DFT results

| compound | space group | case | functional | remark | result |
|---|---|---|---|---|---|
| Te–Hg pair (neutral atoms, isolated) | - | minimum-energy electronic state among those found | scalar-relativistic r2SCAN | - | E(HOMO) at a distance of 2.6 Å -5.42 eV |
| ZnInGaO<sub>4</sub> (IGZO) | R3m, No. 160 | Er at the Zn position, ordered structure, +1 charge state | r2SCAN + T-matrix | not checked against measurements; the defect's scattering is probably a little low; a weak resonance can come from the cell's size; the real, disordered material conducts heat much less well | resonance frequency for phonon scattering 2.1 THz |
| methylated amorphous SiO2 (a model of SiOCH), with 2.8 Si-CH3 and 1.4 OH per nm² | - | reaction O-H* + IMe → O* and (IMe·H)* (IMe = 1,3-dimethylimidazol-2-ylidene), 1.45 nm² cell | r2SCAN+rVV10 | one patch of a glass that a learned potential made; the slab may have a lower form | Bader net atomic charge of the reacting O at the saddle point -1.54 e; Bader net atomic charge of the reacting H at the saddle point 0.56 e; Bader net atomic charge of the reacting C at the saddle point 0.84 e |
| a-GaZnO (Ga:Zn = 1:1) | - | Zn atom (bonded to 5 O; 3.44 Å from the defect) at interstitial H (charge -1; as H on metal; nearest metals Zn at 1.6 Å, Ga at 2.6 Å, Zn at 2.6 Å, Zn at 3.0 Å and Ga at 3.1 Å) | r2SCAN meta-GGA | not checked against measurements; a learned potential made the glass; usually not the lowest form at this charge; without the cell's charged background, about 0.2 eV higher per unit of positive charge; with the core hole its sign may differ | Zn 1s binding energy shift in the initial-state approximation, relative to the Zn mean in the pristine film -0.03 eV; Zn 1s binding energy shift in the initial-state approximation, relative to the same atom without the defect 0.02 eV |